When Cl-covered GaAs(110) at a coverage of 13.3 Cl atoms/nm², starting from the clean surface (simulation cell with a 1.35 nm² cross-section parallel to the surface) is calculated with HSE06//r²SCAN+rVV10 (remark: a rebuilt layer, which a real surface needn't reach; r2SCAN+rVV10 missed its lab check on level shifts), the highest occupied energy level of the slab with respect to vacuum is -7.46 eV and the LUMO energy of the slab with respect to the vacuum level is -5.80 eV.
When a substitutional Fe impurity at the Hf site (Fe_Hf) in HfO₄Zr (Cmmm, #65) (chemical potentials referenced to the elemental phases) is calculated with DFT-HSE06 (remark: a hybrid suits this metal reservoir poorly; not checked against measurements), the midgap formation energy is 6.30 eV, the q minimizing the formation energy E_f(q) at EF = Eg/2 above the VBM is -1 e, the E_f(q = +2, EF = E_VBM) is 7.29 eV, the E_f(q = +1, EF = E_VBM) is 7.72 eV, the E_f(q = 0, EF = E_VBM) is 8.23 eV and the E_f(q = -1, EF = E_VBM) is 8.96 eV.
When Co_3 cluster on the clean Ta-terminated θ-TaN(0001) surface (minimum-energy configuration found, non-reacted with the surface) is calculated with RPBE (remark: the same calculation in r2SCAN+rVV10 missed its lab check; its magnetic state differs between methods), the cluster binding energy per atom vs. separated adatoms on the surface (positive = bound) is -0.04 eV, the energy to remove one atom from the cluster as an isolated adatom is -0.04 eV, the formation energy per atom relative to the bulk metal is -0.04 eV and the E_bind per atom, free-atom reference (positive = stable) is 4.39 eV.
When the gas-phase dissociation GaMe(OSiMe3) → Ga(OSiMe3) + CH3 is calculated with ωB97M-V//ωB97X-D3(BJ) (remark: not checked against measurements), the energy required to break the bond at T = 0 K is 0.75 eV.
When the gas-phase reaction WO2Cl2 + NH3 → WO2Cl(NH2) + HCl is calculated with CCSD(T)//PBE0-D3(BJ) (remark: not checked against measurements), the heat of reaction at 298 K (ΔH, negative if exothermic) is 31.5 kJ mol⁻¹.
We ran PBEsol + Kubo-Greenwood on random substitution of hafnium by silicon in HfSi (Pnma, #62) (concentration 12% on the hafnium sublattice, 6.2 per 100 sites overall, frozen ions, orientationally averaged) (remark: not checked against measurements; spin-orbit coupling, which is left out, would probably raise it; many defects may have changed form on relaxing; not fully relaxed) and found that its residual electrical resistivity is 154 uOhm cm and its residual resistivity per unit defect concentration is 25 μΩ cm per % of sites.
We ran ωB97M-V//ωB97X-D3(BJ) on the gas-phase dissociation GeMe2(OMe)⁺ → GeMe2 + OCH3⁺ (rearranged) (remark: not checked against measurements; a structure keeps a stray imaginary mode) and found that its 0 K dissociation energy is 3.44 eV.
When an O atom (bonded to 1 Ga and 2 Zn; 1.81 Å from the defect) at interstitial H (charge +1; as a hydroxyl; nearest metals Zn at 2.3 Å, Zn at 2.6 Å, Zn at 2.6 Å, Zn at 2.7 Å and Ga at 2.8 Å) in a-InGaZnO₄ is calculated with LAK on r²SCAN geometries (remark: such values missed their lab check; a learned potential made the glass; the sign means little, as η is near 1), the oxygen-17 quadrupolar coupling C_Q is -4.93 MHz.
When MeOH adsorbed on a free monolayer of WS2 (intact molecule, surface coverage 0.72 nm^-2) is calculated with r²SCAN+rVV10, the shortest nonbonded O···S distance between adsorbate O and surface S is 3.24 Å, the largest Δr(C–H) upon adsorption is 0.007 Å, the largest Δr(C–O) upon adsorption is 0.002 Å and the largest Δr(O–H) upon adsorption is 0.001 Å.
We ran LAK on r²SCAN geometries on an O atom (bonded to 4 In; to 3 In without the defect; 2.97 Å from the defect) at interstitial H (charge -1; as H on metal; nearest metals Zn at 1.8 Å, In at 1.8 Å, In at 2.8 Å, Ga at 2.9 Å and In at 3.0 Å) in amorphous In-Ga-Zn oxide (In:Ga:Zn = 4:1:1) (remark: such values missed their lab check; a learned potential made the glass; usually not the lowest form at this charge) and found that its oxygen-17 quadrupolar coupling C_Q is 4.69 MHz.
We ran HSE06 on r²SCAN+rVV10 geometries on Mg/Ta co-substituted wurtzite AlN with cation-site fractions of 25% Mg and 12.5% Ta ((0001)-oriented film at +3% biaxial strain, single Al₃₀Mg₁₂Ta₆N₄₈ special quasirandom structure, lowest unconstrained polarization-switching path found for 48 formula units) (remark: not checked against measurements) and found that its ferroelectric switching barrier is 46.4 meV per formula unit.
We ran r²SCAN ΔSCF on r²SCAN+rVV10 geometries on an F atom (bonded to Ir of the surface; one of 2 alike) of the adsorbed product of the step WF5* → WF4* + F* (earlier: WF6 dissociates at its bond to F) on pristine Ir(111) (surface coverage 0.98 nm⁻²) (remark: its lab check passed, but had no case like this; the product may have lower forms) and found that its F 1s binding energy (referenced to the Fermi level, calibrated to one measured line) is 681.68 eV.
When the aqueous cleavage of the Si-O bond of Si(CH2SiH3)(OH)2-OSiH3 (a cluster model of a low-k film or a silane's monolayer) by HF with H3O⁺ (3 further explicit waters, etchant at 1 mol/L, its parts already together, associative path) is calculated with ωB97M-V/SMD//B3LYP-D4 (remark: this method missed its lab check), the in vacuo electronic energy contribution to the free energy of activation at 25 °C is -62.4 kJ mol⁻¹, the continuum solvation component of the Gibbs free energy barrier at 25 °C is 63.7 kJ mol⁻¹, the contribution of the zero-point energy change to the free energy of activation at 25 °C is 11.8 kJ mol⁻¹, the finite-temperature enthalpy correction to the Gibbs free energy barrier (without ZPVE) at 25 °C is 0.1 kJ mol⁻¹ and the entropic contribution (−TΔS‡) to the Gibbs free energy of activation at 25 °C is 55.4 kJ mol⁻¹.
We ran DLPNO-CCSD(T)/CBS//B3LYP-D4 plus ωB97M-V/SMD solvation on the aqueous reaction with reactants HCl and SiH₂(SiH₃)₂ and products H₂ and SiHCl(SiH₃)₂ (1 M undissociated species in pure water, implicit solvent only) (remark: checked against only a few measurements) and found that its change in Gibbs energy on reaction at 25 °C is -57.4 kJ mol⁻¹.
We ran DFT-r2SCAN on glide on (110) with slip vector 1/2[1-10] in AsIn (F-43m, #216) and found that its length of the slip vector, b is 4.320 Å.
We ran ωB97M-V//ωB97X-D3(BJ) on RuCl(OH)⁻ formation by electron attachment to gas-phase RuCl₂(OH) with loss of a neutral chlorine atom (remark: not checked against measurements; a ground state's spin is unsure) and found that its thermochemical threshold Eth(0 K) is 0.47 eV.